DFT results

formula & system & functional & remark & result \\
\hline
Zr6S3Se8Cl & atomically thin sheet, far configuration & DFT-PBEsol & doubtful & E_int of the pair (< 0 for attraction) 0.289 eV \\
monoclinic Bi2Rh & (010) facet, 6.8-Å-thick slab & DFT-HSE06 & - & electron affinity 3.96 eV \\